Simulation summary

With PBE, we obtain for tetragonal Cu3Ba2YO6 in P4/mmm, tetragonal a density of states within about 0.4 eV of the Fermi energy of 0.247 states/eV per atom.
With MS2, we obtain for tetragonal ZrCu2MgC2 in P4/mmm, tetragonal a density of states within about 0.4 eV of the Fermi energy of 0.462 states/eV per atom.
With PBEsol, we obtain for Sn substituting for Sb in Ga4Sb3P in P-43m (8.33% Sn) (remark: doubtful) a density of states within about 0.4 eV of the Fermi energy of 0.132 states/eV per atom.
Calculations on a neutral Ta vacancy defect (next to 9 Ge and 1 Si) in monoclinic Ta3Ge5Si in C2, monoclinic (27-atom supercell) with PBEsol yield a density of states within about 0.4 eV of the Fermi energy of 0.338 states/eV per atom.
Calculations on a Cd atom occupying a Zn lattice site in trigonal ZnTa2S4 in P-3m1, trigonal (sublattice concentration 1/4) with MS2 yield a density of states within about 0.4 eV of the Fermi energy of 0.243 states/eV per atom.
With LAK, we obtain for ZrN in P63/mmc (under +0.8% of biaxial strain in the (0001) plane) a density of states within about 0.4 eV of the Fermi energy of 0.243 states/eV per atom.
With PW91, we obtain for P substituting for N (site 2 of 3) in HfTi3N4 in Pmmm (25% P) a density of states within about 0.4 eV of the Fermi energy of 0.465 states/eV per atom.
With r²SCAN+D3(BJ), we obtain for a neutral Cu interstitial defect in trigonal TaWS3Se in P3m1, trigonal (36-atom supercell) a density of states within about 0.4 eV of the Fermi energy of 0.412 states/eV per atom.